DFT results

* Mn substituting for Al at the Al3Sc(111)/Ti-terminated TiN(111) coincidence interface, site of lowest segregation energy, one solute atom per 0.87 nm², near-coincidence match of 1:4 surface cells, in-plane rotation 0°, misfit accommodated by straining TiN -3.4% and -3.4%: r²SCAN (remark: an idealized interface, with no sites tried inside the TiN) nearest Al neighbour distance from the Mn solute 2.81 Å, nearest Sc neighbour distance from the Mn solute 2.83 Å, magnetic moment of the Mn solute (Hirshfeld) 3.82 μ_B, V_Vor(Mn solute) 16.9 Å³
* bixbyite Y2O3, point defect Sc_Y, charge +1, spin 1/2, on the Y site with 6 O at a mean 2.28 Å, about C1 symmetry, nucleus: Y with 6 O at 2.22 to 2.34 Å, 2.34 Å from the atom with the most spin: PBEsol on HSE06 geometries (remark: the isotropic part lacks core polarization) isotropic hyperfine constant a of yttrium-89 5.92 MHz, A_dip(⁸⁹Y) (A∥ = A_iso + 2A_dip) -0.92 MHz